- α-cristobalite SiO2(101) with 4.9 single silanols per nm², gain peak (mostly the Hf-H stretch of HfH bonded to five C, N and O) in the infrared difference spectrum (after less before, reacting groups only, field normal to the surface, 20 cm-1 line width) of the step O-Hf(C5H5)(NMe2)2* → O-HfH(C5H5)(NMe2)* + MeN=CH2 (earlier: HfCp(NMe2)3 binds at O-H and loses NMe2 as HNMe2), 1.6 nm² cell: r²SCAN+rVV10 (remark: such values missed their lab check in r2SCAN+rVV10; the product may have lower forms) harmonic frequency 1558 1/cm
- diamond cubic Si (space group Fd-3m, no. 227), hydrogen–nitrogen complex (H_i–N_i), charge 0, C1 symmetry, local vibrational mode: the 3rd highest of 4: RPBE at r²SCAN's lattice (remark: the structure may be metastable in r2SCAN) vibrational wavenumber in the harmonic approximation using a cell with 64 sites and a single k point 1027 1/cm